When a vacancy–Ga defect pair (Vac<sub>O</sub>–Ga<sub>Hf</sub>) in ordered Hf<sub>0.5</sub>Zr<sub>0.5</sub>O<sub>2</sub> (Pc) (polar orthorhombic phase, Hf and Zr in alternate (001) planes, charge -2, spin 1/2, on the O site with 2 Hf and 1 Zr at a mean 2.11 Å, about C1 symmetry, nucleus: Zr with 7 O at 2.04 to 2.25 Å, 3.52 Å from the atom with the most spin) is calculated with PBEsol on HSE06 geometries (remark: hardly checked against measurements for such a metal; much of the isotropic part may be the PAW potential's error; the isotropic part is numerically unsure by about 3 MHz; the orbital term is left out, and may be large; the isotropic part lacks core polarization), the ⁹¹Zr Fermi contact term A<sub>iso</sub> is -7.99 MHz.